DFT results

With hybrid DFT (HSE06), we obtain for PdAuZn [I4mm] an enthalpy of formation of -0.44 eV per atom. Calculations on Cu2Rb2SSe [Amm2, No. 38] with r²SCAN+D3(BJ)-ATM yield an enthalpy of formation of -0.85 eV per atom. Calculations on aluminum niobium boride (AlNb2B6) [P6/mmm, No. 191] with DFT (r2SCAN) yield an enthalpy of formation of -0.49 eV per atom. Calculations on Nb3TiC2P2 [P3m1, No. 156] with PET-MAD-S 1.6 (machine-learned potential) yield an enthalpy of formation of -0.99 eV per atom. Calculations on gold mercury indium telluride (Au3Hg2In3Te8) [P-4, No. 81] with SCAN+rVV10 (remark: doubtful: it includes the strain energy of another functional's geometry) yield an enthalpy of formation of -0.21 eV per atom. With hybrid DFT (HSE06), we obtain for Zr2Ni2GaSb [I-42d] an enthalpy of formation of -0.84 eV per atom. With WC, we obtain for AlAgGeSe3S [P1, No. 1] an enthalpy of formation of -0.48 eV per atom. With optB86b-vdW, we obtain for MgAu2Sn intermetallic [Pm, No. 6] (remark: doubtful: it includes the strain energy of another functional's geometry) an enthalpy of formation of -0.36 eV per atom.